1. ordered AgTa0.5Nb0.5O3 (R-3, rhombohedral): PBE (remark: without LO-TO splitting) ω_max(Γ) 863 1/cm
2. magnesium tin oxide Mg3SnO4, ultrathin sheet: HSE06 (remark: doubtful) E_vac − E_CBM 2.73 eV
3. B3 HfN, (001) biaxial strain, ε = +2.4%: LAK N(E) within ~0.2 eV of EF 0.307 states/eV per atom, average band velocity magnitude at EF 7.770 10⁵ m/s, E_strain 17.07 meV per atom, average in-plane normal stress (+ tensile, − compressive) 7.652 GPa
4. ordered Ba0.5Ca0.5TiO3 (Fm-3m, cubic): MACE-MPA-0+D3(BJ) (machine-learned potential) VRH shear modulus G 112.1 GPa, isotropic Young's modulus in the Voigt–Reuss–Hill (VRH) scheme 280.1 GPa, c11 327.4 GPa, c12 115.5 GPa, c44 116.5 GPa, Poisson's ratio (Voigt–Reuss–Hill average) 0.249
5. cobalt palladium silicide CoPd3Si4 (P4mm, tetragonal): SevenNet-l3i5 (machine-learned potential) (remark: without LO-TO splitting) ω_max(Γ) 403 1/cm
6. Zr-Al-Sn compound ZrAl2Sn (Pmm2, orthorhombic), [100] axis strained uniaxially by +1%: PBE (remark: doubtful) average band velocity magnitude at EF 4.758 10⁵ m/s
7. cadmium beryllium sulfide CdBe4S5 (R3m, rhombohedral): PET-MAD-S 1.6 (machine-learned potential) mean atomic volume 16.3 Å³ per atom
8. rosiaite (PbSb2O6), (10-10) biaxial strain, ε = +1.6%: r2SCAN (remark: without LO-TO splitting) ω_max(Γ) 652 1/cm
9. ordered RbTa0.5Nb0.5O3 (P4/mmm, tetragonal): PBE0@PBE computed VBM–CBM gap 4.14 eV
10. Co-Pt-Al compound CoPtAl2 (P4/mmm, tetragonal): LDA (VWN) net magnetic moment μ 0.14 μB/atom
11. Cd2SeTe (R3m), -2.4% biaxial strain in the (0001) plane: PBE (0001) out-of-plane strain 1.935 %
12. strontium lead titanium oxide Sr2PbTi3O9 (P4/mmm, tetragonal), external pressure of 4 GPa: r2SCAN conduction-band effective mass 0.65 m_0
13. molybdenum sulfide MoS2, ultrathin sheet, uniaxial strain εyy = +1.6%, y in-plane and ⊥ shortest lattice vector: REBO (force field) E_strain 3.231 meV per atom, uniaxial membrane stress (negative in compression) 2.234 N/m
14. hcp Tm: PBEsol N(E) within ~0.2 eV of EF 8.711 states/eV per atom, average band velocity magnitude at EF 0.444 10⁵ m/s, spin polarization near the Fermi level -88.59 %, maximum local spin moment 1.200 Bohr magnetons [measured: ordered moment 7 μB (hexagonal, for Tm, neutron diffraction)]
15. ordered ZnSe0.4Te0.6 (I-4m2, tetragonal), [001] axis strained uniaxially by +3%: PET-OMat-S+D3(BJ) (machine-learned potential) E_strain 2.861 meV per atom, tension-positive uniaxial stress 1.223 GPa
16. tungsten hafnium carbide WHfC2 (P-6m2, hexagonal): SCAN N(E) within ~0.2 eV of EF 0.308 states/eV per atom, average band velocity magnitude at EF 7.336 10⁵ m/s
17. VAsBr (P3m1, trigonal), [1-100] axis strained uniaxially by -2%: optB88-vdW net magnetic moment μ 0.23 μB/atom
18. As2Se3, sheet, -1.6% uniaxial strain along a shortest lattice vector: PBEsol (remark: without LO-TO splitting) ω_max(Γ) 289 1/cm
19. A15 V3Ge, (001) biaxial strain, ε = -3%: PET-OMat-S (machine-learned potential) E_strain 17.91 meV per atom, average in-plane normal stress (+ tensile, − compressive) -8.082 GPa
20. Hf3ZrCN3 (R3m, rhombohedral), ε = +1% along [0001], all other strain components zero: PBE N(E) within ~0.2 eV of EF 0.293 states/eV per atom, E_strain 1.520 meV per atom, tension-positive uniaxial stress 4.280 GPa
21. ordered WS1.5Se0.5 (P3m1, trigonal): GFN1-xTB (tight binding) mean atomic volume 17.4 Å³ per atom
22. ordered WGe0.2Si1.8 (Fmm2, orthorhombic), [010] axis strained uniaxially by -1.6%: PBE E_strain 5.139 meV per atom, tension-positive uniaxial stress -7.409 GPa
23. ZrSi2N4 (Pm), +2% uniaxial strain along [100]: PET-OMAD-S (machine-learned potential) E_strain 1.711 meV per atom, tension-positive uniaxial stress 2.143 GPa
24. zirconium sulfide ZrS2 (Pca21, orthorhombic): PBEsol computed VBM–CBM gap 0.82 eV [measured: ZrS2 (P-3m1): band gap 1.7 eV]